Simulation summary

Compound & Symmetry & Functional & Remark & Formation enthalpy [eV/atom] \\
\hline
Sn6S2Se3Te & C2/m & PBEsol & - & -0.41 \\
SrBaTe₂ & No. 160 & LDA & doubtful: it includes the strain energy of another functional's geometry & -1.69 \\
LiSbS & No. 11 & rVV10 & - & -0.83 \\
HgPb₃Se₃Te & No. 160 & HSE06 & - & -0.43 \\
Ta4NiCo & I422 & PET-OMat-S (machine-learned potential) & - & -0.24 \\
Cd₂Mg₂KAs₃ & No. 166 & LDA & - & -0.48 \\
Cd₅MgS₄Se₂ & No. 8 & optB88-vdW & doubtful: it includes the strain energy of another functional's geometry & -0.82 \\
monoclinic Nb₆C₅ & - & r2SCAN+SOC & - & -0.75 \\
MgSiSe₃ & No. 148 & PET-OMat-S (machine-learned potential) & - & -0.58 \\
aluminum vanadate & No. 13 & PBEsol & - & -2.63 \\
In₂AuAsTe₂ & No. 119 & BEEF-vdW & - & -0.21 \\
ScMgGe₂ & No. 123 & r2SCAN+D3(BJ)-ATM & - & -0.46 \\